First-principles data

Crystal  Space group  Functional  Result
Ti<sub>4</sub>Nb<sub>2</sub>C<sub>3</sub>P<sub>3</sub>  C2/c, monoclinic  DFT-r2SCAN  elastic constant (C44) 193 GPa; elastic constant (C55) 193 GPa; elastic constant (C66) 117 GPa; elastic constant (C15) 0.4 GPa; elastic constant (C25) -0.4 GPa; elastic constant (C35) 0.4 GPa
C4H7ONICl  P-1  r2SCAN+rVV10  elastic constant (C11) 19.0 GPa; elastic constant (C12) 10.4 GPa; elastic constant (C13) 11.6 GPa; elastic constant (C22) 18.7 GPa; elastic constant (C23) 10.4 GPa; elastic constant (C33) 17.9 GPa
K<sub>2</sub>TlNpBr<sub>6</sub>  P2<sub>1</sub>/c, monoclinic  r2SCAN+U  nearest neighbours (Np–Br) 2.90 Å; nearest neighbours (Tl–Br) 3.26 Å; nearest neighbours (K–Br) 3.29 Å
Sc<sub>4</sub>FePt<sub>3</sub>  P4/mmm, tetragonal  DFT-r2SCAN  width of hyperbolic range 0.00 eV; mean interband ε2 from 800 to 2500 nm 19